We ran r²SCAN on HfIr6Sn (Cmmm, #65) (Cmmm configuration) and found that its formation energy is -0.43 eV/atom.
We ran r2SCAN+rVV10 on ordered Sn0.5Si1.5O3 (R3, #146) and found that its formation energy is -1.90 eV/atom.
We ran PET-OMAD-S (machine-learned potential) on Pd5Zn (P4/mmm) and found that its formation energy is -0.22 eV/atom.
Experimentally, Ni3Al (L1_2, Pm-3m) has a formation enthalpy of -36.6 kcal/mol. We ran HSE on D022 trinickel aluminide and found that its formation energy is -0.35 eV/atom.